Cd2Mg2SSe3 (P3m1)
functional: LDA
Debye temperature ΘD from the average sound velocity: 216.9 K

PtPd2Cu (P4/mmm)
functional: HSEsol
Debye temperature ΘD from the average sound velocity: 288.3 K

Hf2WAu (P4/mmm)
functional: PBEsol
Debye temperature ΘD from the average sound velocity: 237.4 K

ordered CsK0.5Rb0.5S (P-4m2)
functional: PBEsol
Debye temperature ΘD from the average sound velocity: 135.3 K

Ru3Al2Si (Cmmm)
functional: HSE06
Debye temperature ΘD from the average sound velocity: 580.1 K

Y2AuZn (P4/mmm)
functional: HSE06
Debye temperature ΘD from the average sound velocity: 266.4 K

La2Pd3 (Immm)
functional: r²SCAN
Debye temperature ΘD from the average sound velocity: 149.5 K

Ti2NbSn (Fm-3m)
functional: PBEsol
Debye temperature ΘD from the average sound velocity: 312.3 K